Computed values

Q: What does PBEsol on rescaled r²SCAN geometries give for cleavage along the (111) plane of CuZn [Pm$\bar{3}$m, No. 221] (cleaved with a step, in-plane cell dimensions 4.13 × 7.15 Å) (remark: not checked against measurements; may depend on the slab's thickness)?
A: The Griffith work of fracture after relaxation (both fracture surfaces together, lowest-energy structure identified by r2SCAN) is 3.18 J/m².

Task: estimate the r²SCAN on rescaled PBEsol geometries result for (110) cleavage through a layer of interstitial H in iron (Fe) [Im$\bar{3}$m, No. 229] (hydrogen sheet concentration 4.55/nm², equivalent to 1 in every 4 primitive planar cells, neutral supercell, split at an interlayer distance of 1.97 Å) (remark: not checked against measurements).
Answer: relaxed cleavage energy (sum over both faces) 4.47 J/m²

Q: What does r2SCAN meta-GGA give for cleavage on the (211) plane of FeAl [Pm-3m] (a cut that shares one atomic plane's atoms between the two sides, with Al outermost on one side and Fe on the other) (remark: not checked against measurements; a lower, probably false magnetic state was set aside)?
A: The relaxed work of separation W$_{sep}$ in the 1×1 surface cell (both surfaces combined) is 5.26 J/m².

Task: estimate the PBEsol on rescaled r²SCAN geometries result for brittle cleavage along a (111) sheet of Mo solutes occupying Rh lattice sites in rhodium metal (Rh) [Fm$\bar{3}$m, No. 225] (molybdenum sheet concentration 4.0/nm², equivalent to 1 in every 4 primitive planar cells, neutral supercell, split at an interlayer distance of 2.19 Å) (remark: not checked against measurements; may be of another magnetic state).
Answer: relaxed cleavage energy (sum over both faces) 5.17 J/m²

Task: estimate the r2SCAN meta-GGA result for brittle cleavage along a (0001) sheet of Al solutes occupying Ru lattice sites in ruthenium (Ru) [P6$_3$/mmc, No. 194] (aluminum sheet concentration 7.9/nm², equivalent to 1 in every 2 primitive planar cells, neutral supercell, split at an interlayer distance of 2.13 Å) (remark: not checked against measurements; r2SCAN probably overstates the clean faces' magnetism).
Answer: relaxed cleavage energy (sum over both faces) 4.72 J/m²

Q: What does r²SCAN+rVV10 on r²SCAN geometries give for cleavage on the (100) plane of PdSi [Pnma] (MnP-type structure, axes b < a < c, a corrugated cut whose sides interlock by 0.03 Å, with Pd outermost on both sides, reconstructed in a cell of 6.13 × 6.91 Å) (remark: not checked against measurements)?
A: The Griffith work of fracture after relaxation (both fracture surfaces together, lowest-energy structure identified by r2SCAN) is 3.54 J/m².

Q: What does PBEsol on rescaled r²SCAN geometries give for cleavage along the (100) plane of indium phosphide (InP) [F$\bar{4}$3m, No. 216] (cleaved with a step, in-plane cell dimensions 5.91 × 5.91 Å) (remark: not checked against measurements; may be of another magnetic state; the clean faces are a reconstruction, which may need heat to form; may depend on the slab's thickness)?
A: The Griffith work of fracture after relaxation (both fracture surfaces together, lowest-energy structure identified by r2SCAN) is 1.819 J/m².

Q: What does RPBE on rescaled r²SCAN geometries give for brittle cleavage along a (111) sheet of Al solutes occupying Cu lattice sites in copper (Cu) [Fm$\bar{3}$m, No. 225] (aluminum sheet concentration 2.01/nm², equivalent to 1 in every 9 primitive planar cells, neutral supercell, split at an interlayer distance of 2.06 Å) (remark: not checked against measurements)?
A: The relaxed cleavage energy (sum over both faces) is 2.21 J/m².

Task: estimate the r²SCAN+rVV10 on r²SCAN geometries result for brittle cleavage along a (111) sheet of Ta solutes occupying Ir lattice sites in iridium (Ir) [Fm$\bar{3}$m, No. 225] (tantalum sheet concentration 3.91/nm², equivalent to 1 in every 4 primitive planar cells, neutral supercell, split at an interlayer distance of 2.22 Å) (remark: not checked against measurements).
Answer: relaxed cleavage energy (sum over both faces) 6.10 J/m²

Q: What does PBEsol on rescaled r²SCAN geometries give for cleavage on the (0001) plane of Ga2O3 [R-3c] (corundum-type structure, cut between atomic planes 0.60 Å apart, with Ga outermost on both sides) (remark: not checked against measurements)?
A: The relaxed work of separation W$_{sep}$ in the 1×1 surface cell (both surfaces combined) is 2.21 J/m², the ideal work of separation W$_{sep}$ to create two unrelaxed surfaces is 4.97 J/m² and the rigid-block cohesive strength estimated at the separation of maximum traction in r2SCAN is 36.0 GPa.

Task: estimate the PBEsol on rescaled r²SCAN geometries result for cleavage along the (0001) plane of IGZO (InGaZnO$_4$) [R3m, No. 160] (ordered-cation R3m structure, cleavage between layers spaced 1.96 Å, terminations O and mixed Ga/O) (remark: not checked against measurements; a lower structure may be missing; may depend on the slab's thickness).
Answer: relaxed work of separation W$_{sep}$ in the 1×1 surface cell (both surfaces combined) 2.96 J/m²

Task: estimate the r2SCAN meta-GGA result for cleavage on the (100) plane of Ti2N [P42/mnm] (anti-rutile-type structure, cut between atomic planes 0.46 Å apart, with Ti outermost on both sides) (remark: not checked against measurements; r2SCAN probably overstates the clean faces' magnetism).
Answer: relaxed work of separation W$_{sep}$ in the 1×1 surface cell (both surfaces combined) 5.82 J/m², ideal work of separation W$_{sep}$ to create two unrelaxed surfaces 6.47 J/m², ideal cleavage strength (rigid separation) 37.4 GPa, opening displacement at peak traction 0.6 Å and rigid separation energy per cut bond 3.01 eV

Q: What does r²SCAN+rVV10 on r²SCAN geometries give for cleavage along the (211) plane of niobium (Nb) [Im$\bar{3}$m, No. 229] (bulk interplanar distance at the cut d = 1.35 Å) (remark: not checked against measurements; r2SCAN probably overstates the clean faces' magnetism)?
A: The relaxed work of separation W$_{sep}$ in the 1×1 surface cell (both surfaces combined) is 5.59 J/m², the ideal work of separation W$_{sep}$ to create two unrelaxed surfaces is 5.88 J/m² and the rigid-block cohesive strength estimated at the separation of maximum traction in r2SCAN is 29.0 GPa.